First-principles data

| Compound | System | Method | Isotropic hyperfine parameter a for ¹⁷O [MHz] | ¹⁷O anisotropic HFCC A_aniso (A∥ = A_iso + 2A_aniso) [MHz] | ¹⁷O quadrupolar coupling constant C_Q [MHz] | EFG asymmetry (V_xx − V_yy)/V_zz | ∫(ρ↑ − ρ↓) dV over the atom's Voronoi cell [electrons] | net s-electron spin within the atom's projector augmented-wave sphere [electrons] |
|---|---|---|---|---|---|---|---|---|
| m-hafnium(IV) oxide | pair made of Lu incorporated on the Hf sublattice and Ti incorporated on the Hf sublattice, charge +1, spin 1, about C1 symmetry, nucleus: O with 1 Ti at 2.08 Å and 2 Hf at 2.23 to 2.27 Å, with the most spin | HSE06 | -24.4 | -61.4 | -13.8 | 0.25 | 0.829 | 0.012 |